Neutral V(Pt) in PtSSe in P2₁/m, #11 (24-atom cell, from the pure elements) was studied in rev-vdW-DF2 (remark: doubtful: it includes the strain energy of another functional's geometry), where its formation energy E_f equals 2.6 eV.
Within DFT-LDA, neutral Zn(Hg) (next to 1 S and 3 Se) in ordered Hg₀.₅Zn₀.₅S₀.₇₅Se₀.₂₅ in P3m1, #156 (32-atom cell, from the pure elements) (remark: doubtful: it includes the strain energy of another functional's geometry) is found to have a formation energy E_f of -0.9 eV.
Within r2SCAN meta-GGA, neutral V(O) (site 3 of 4) in Cd₂Mg₅O₇ in C2/m, #12 (42-atom cell, from the pure elements) is found to have a formation energy E_f of 5.8 eV.
Neutral Seᵢ in rocksalt barium selenide (32-atom cell, Ba-rich) was studied in DFT (PBEsol), where its formation energy E_f equals 5.4 eV.
Within DFT (PBEsol), neutral Se(S) in ordered PbS₀.₅Se₀.₅ in Pmmm, #47 (under +0.75% of biaxial strain in the (100) plane ({110} on the underlying cubic axes), 32-atom cell, from the pure elements) is found to have a formation energy E_f of 0.0 eV.
A neutral P interstitial in Al3P2As in P3m1 (under -1.2% of biaxial strain in the (0001) plane ({111} on the underlying cubic axes), 24-atom cell, from the pure elements) was studied in PET-OMat-S (machine-learned potential), where its formation energy E_f equals 3.3 eV.
Neutral V(Ge) in WGe₂ (tungsten digermanide) in I4/mmm, #139 (27-atom cell, W-rich) was studied in PET-OMat-S (machine-learned potential), where its formation energy E_f equals 1.4 eV.
Neutral V(Ge) in ordered Ge₀.₂₅Si₀.₇₅ in R3̄m, #166 (32-atom cell, Si-rich) was studied in DFT-LDA, where its formation energy E_f equals 3.6 eV.